Crystal, Symmetry, Method, Result
Ir3Te4Se2, "P-1, #2", DFT (r2SCAN), formation energy per atom -0.33 eV/atom
"0.6 µm of Al3GaAs4, doped to 1e15 cm⁻³", -, "PBE bands matched to HSE06, with golden-rule ionisation and PBE phonon scattering in an energy-diffusion equation", electric field for a hole ionisation coefficient of 10⁴ cm⁻¹ 0.469 MV/cm
Y3S2F5, R-3m, "r²SCAN, with faces that a learned potential relaxed and DFT didn't", formation energy of a 5 nm nanoparticle from MLIP-relaxed slabs (no DFT relaxation) -3.643 eV/atom
CaNd2Pd2, C2/m, DFT (r2SCAN), density 6.73 g cm⁻³; N(E_F) 0.604 per eV per atom
Hf2Cu2In, "P4/mbm, #127", DFT (r2SCAN), density 11.39 g cm⁻³; decomposition energy (negative if stable) 12 meV per atom; cohesive energy E_c 4.85 eV/atom; N(E_F) 0.52 per eV per atom
"GaIn3AsP3 (0.5 µm, 1e15 cm⁻³ doping)", -, DFT-PBEsol, energy above the parent binary compounds 25.3 meV per atom
rock-salt LaSe, "Fm-3m, #225", DFT-PBE, magnetization M 0.00 μB per atom
VCoNi2, "Ama2, #40", DFT (r2SCAN), density 8.67 g cm⁻³; cohesive energy E_c 4.84 eV/atom; N(E_F) 0.537 per eV per atom